Calculated properties

Compound; Space group; System; Functional; Result; experiment
ordered Hf0.25Zr0.5Ti0.25N; P2/m, #10; -; PET-OMAD-S (machine-learned potential); min. optical phonon freq. at Γ (imag. as negative) 136.6 cm-1; -
Hf2O9Pb3Sn; Pm, #6; -; r2SCAN meta-GGA; enthalpy of formation -2.45 eV per atom; -
tetragonal Si2W; -; -; DFT (PBEsol); enthalpy of formation -0.45 eV per atom; formation enthalpy = -93.5 kJ/mol (298 K)
N2TaV; P-6, #174; -; PET-OMat-S (machine-learned potential); atomic volume 10.6 Å³/atom; -
cubic BaO3Ti; Pm-3m, #221; -; DFT (PBE); enthalpy of formation -3.08 eV per atom; BaO3Ti (P4mm): formation enthalpy = -1659.8 kJ/mol, or -3.4405 eV/atom (298 K)
MoSn2S6; C2/m; -3.6% biaxial strain in the (001) plane; rSCAN; calculated band gap Eg 0.00 eV; -
Co7Rh3; P3m1, #156; (0001) in-plane biaxial strain of -2%; DFT-LDA; net magnetic moment μ 1.17 Bohr magnetons per atom; -
In2Ga2SeTe3; Fmm2; -; DFT (PBE); atomic volume 30.6 Å³/atom; -